First-principles data

- BaLa2Pt in R-3m, (11-20) surface, 4.2 Å film: r²SCAN+SOC mean density of states in a window of roughly ±0.2 eV centred on EF 1.521 states/eV per atom
- Ba₅O₁₄V₅ in #164: LDA (remark: doubtful: it includes the strain energy of another functional's geometry) heat of formation -3.21 eV/atom
- Ta2WAl in P4/mmm: optB88-vdW mean density of states in a window of roughly ±0.4 eV centred on EF 0.613 states/eV per atom
- AgAlSeS in I212121: PBEsol (remark: doubtful) mh* (harmonic average over directions) 0.539 m₀
- BaGd₂O₄ in #227, Baᵢ⁰, 28-atom host supercell: HSE06 (remark: doubtful) net magnetic moment of the simulation cell (spin only) 56.5 μB, max. atomic spin moment ms 6.866 μB
- AsBiP₄Y₆ in #12: HSE06 (remark: doubtful: it includes the strain energy of another functional's geometry) heat of formation -1.68 eV/atom
- As₃GaIn₃P in #123: PET-OMat-S (machine-learned potential) volume per atom 22.2 Å3/atom
- stannite-type Cu₂GeTe₄Zn, Pd(Cu), on 1 of 10 sublattice sites: LDA computed energy of the lowest unoccupied state relative to the highest occupied state 0.000 eV